{"formula": "ClGaHgS2", "sg": "P2/m, #10", "xc": "DFT-PBE", "remark": "doubtful", "a-axis length [Å]": 4.935, "lattice parameter c [Å]": 7.387, "cell angle beta (conventional cell) [degrees]": 104.9}
{"formula": "Cd2Mg2SeTe3", "sg": "Fmm2, #42", "case": "biaxially strained by +1.6% in the (001) plane", "xc": "DFT-PBEsol", "calculated smallest direct gap [eV]": 1.287}
{"formula": "HfSi4W", "sg": "Amm2, #38", "xc": "PET-OMat-S (machine-learned potential)", "E_f [eV atom⁻¹]": -0.22}
{"formula": "AgHgAsS3", "sg": "Cc", "case": "-0.8% biaxial strain in the (010) plane", "xc": "DFT-PBE", "ΔE vs. the undeformed cell [meV per atom]": 0.564, "average in-plane stress (σ_xx + σ_yy)/2 (tensile > 0) [GPa]": -0.426}
{"formula": "CuZr", "sg": "Pm-3m, #221", "case": "+1% strain along [110], no Poisson relaxation", "xc": "PBE+rVV10L", "density of states N(E) averaged over approximately E_F ± 0.2 eV [states/eV per atom]": 1.373, "average Fermi velocity [10⁵ m/s]": 2.942}
{"formula": "WAl5", "sg": "P6322", "case": "+1.6% uniaxial strain along [0001]", "xc": "LAK", "density of states N(E) averaged over approximately E_F ± 0.4 eV [states/eV per atom]": 0.171, "ΔE vs. the undeformed cell [meV per atom]": 3.400, "applied uniaxial stress (σ > 0 for tension) [GPa]": 4.421}
{"formula": "CdLi2P2Zn", "sg": "R3m, #160", "case": "(0001) biaxial strain, ε_∥ = +2%, ε_⊥ = 0", "xc": "DFT-PBEsol", "ΔE vs. the undeformed cell [meV per atom]": 5.974, "average in-plane stress (σ_xx + σ_yy)/2 (tensile > 0) [GPa]": 2.849}
{"formula": "ZrTiO4", "sg": "Cmmm", "case": "-0.8% biaxial strain in the (100) plane", "xc": "DFT-PBE", "ΔE vs. the undeformed cell [meV per atom]": 2.602, "average in-plane stress (σ_xx + σ_yy)/2 (tensile > 0) [GPa]": -4.086}